DFT results

Compound	Case	Functional	Remark	Result
cyclo[C(CH2CH3)CH2CH2CH2CH2]* → cyclo[C(CH2CH3)CH2CH2CH2CH]* + H* on Al/Ru-terminated RuAl(110)	-	harmonic transition-state theory on RPBE//rev-vdW-DF2	-	log10 k_b (s⁻¹ per site, unit coverages) at 300 °C 7.8
reaction Ir(C2H4)2(Cp)* + O* → Ir(cyclo[CCHCHCHCH])(C2H4)2* + OH* on Ir(100)	-	harmonic transition-state theory on RPBE//rev-vdW-DF2	an adsorbate's ring lies on the surface, and has nearly left its metal; DFT didn't follow the whole path	log10 k_b (s⁻¹ per site, unit coverages) at 300 °C -12.0
reaction Ni(tmeda)Cl2* + Si* → Ni(tmeda)Cl* + SiCl* on Ni/Si-terminated NiSi(010) (axes b < a < c)	tmeda: tetramethylethylenediamine	harmonic transition-state theory on rev-vdW-DF2	this method missed its lab check on barriers; only an estimate, as no saddle converged; further bonds break past the saddle	log10 k_b (s⁻¹ per site, unit coverages) at 300 °C 4.8
reaction Ru(PhEt)(chd)* + O* → Ru(cyclo[CH2CHCHCHCHCH])(PhEt)* + OH* on Ru(10-11)	PhEt: ethylbenzene, chd: 1,3-cyclohexadiene	harmonic transition-state theory on optB88-vdW//rev-vdW-DF2	the same calculation in rev-vdW-DF2 missed its lab check on barriers; an adsorbate's ring lies on the surface, and has nearly left its metal; a lower path, on which other bonds change too, may exist	log10 k_b (s⁻¹ per site, unit coverages) at 300 °C -28.1
Al(CH3)3_ad → Al(CH3)2_ad + CH3_ad on Ta-precovered Al3Ta(110) (Al-term., 17.9 Ta_ad/nm²)	simulation cell of 1.4 nm² in the surface plane	harmonic transition-state theory on r²SCAN+rVV10//rev-vdW-DF2	the same calculation in rev-vdW-DF2 missed its lab check on clean surfaces' barriers; no saddle, as the path falls straight to the products	log10 k_b (s⁻¹ per site, unit coverages) at 300 °C 1.6; log10 of the fraction of gas-phase collisions with the surface that lead to reaction at 300 °C 0.0
reaction Ni(tmeda)(C2H5)Cl* + H* → Ni(tmeda)Cl* + C2H6* on Al-terminated NiAl(100)	tmeda: tetramethylethylenediamine	harmonic transition-state theory on r²SCAN+rVV10//rev-vdW-DF2	the same calculation in rev-vdW-DF2 missed its lab check on barriers; an earlier saddle may be higher	log10 k_b (s⁻¹ per site, unit coverages) at 300 °C -5.0
CH3OH* + O* → CH3O* + OH* on Mo(110) predosed to 10.7 O per nm²	simulation cell of 1.12 nm² in the surface plane	harmonic transition-state theory on r²SCAN+rVV10//rev-vdW-DF2	the same calculation in rev-vdW-DF2 missed its lab check on clean surfaces' barriers; the layer rearranges into a lower form than its reference; the layer has a lower arrangement that the search missed; the layer rearranges into a higher form than its reference, and a lower one may exist	log10 k_b (s⁻¹ per site, unit coverages) at 300 °C 0.7
reaction Ir(C2H4)2(Cp)* → Ir(cyclo[CCHCHCHCH])(C2H4)2* + H* on Al/Ir-terminated IrAl(110)	-	harmonic transition-state theory on rev-vdW-DF2	this method missed its lab check on barriers; an adsorbate's ring lies on the surface, and has nearly left its metal	log10 k_b (s⁻¹ per site, unit coverages) at 300 °C -5.1
the reaction SiH4* → SiH3* + H* on Ni-terminated δ-Ni2Si(100) (axes b < a < c) precovered with 2.9 PF3 per nm²	1.05 nm² cell	harmonic transition-state theory on r²SCAN+rVV10//rev-vdW-DF2	the same calculation in rev-vdW-DF2 missed its lab check on clean surfaces' barriers; the layer rearranges into a higher form than its reference, and a lower one may exist	log10 k_b (s⁻¹ per site, unit coverages) at 300 °C 10.5
SiH2Cl_ad → SiHCl_ad + H_ad on the (010) facet of ScSi terminated by both Sc and Si (axis lengths c < a < b)	-	harmonic transition-state theory on r²SCAN+rVV10//rev-vdW-DF2	the same calculation in rev-vdW-DF2 missed its lab check on barriers; a pose with a barely broken bond is lower; the barrier may be far too high, as the top wasn't joined to the reactant; no saddle, as the path falls straight to the products	log10 k_b (s⁻¹ per site, unit coverages) at 300 °C 8.9
Al(CH3)I* → Al(CH3)* + I* on the Al-terminated D0₂₃ ZrAl3(110) surface	-	harmonic transition-state theory on rev-vdW-DF2	this method missed its lab check on barriers; no saddle was found on the path	log10 k_b (s⁻¹ per site, unit coverages) at 300 °C 11.1
reaction Si3H8* → SiH3SiH2SiH2* + H* on Co/Si-terminated CoSi(100) precovered with 1.9 (EtCp) per nm²	simulation cell of 1.56 nm² in the surface plane	harmonic transition-state theory on rev-vdW-DF2	this method missed its lab check on clean surfaces' barriers; the barrier may be too low, as DFT didn't follow the whole path	log10 k_b (s⁻¹ per site, unit coverages) at 300 °C 4.3; log10(s_r) at 300 °C, with s_r the reactive sticking coefficient without blocking by the layer 0.0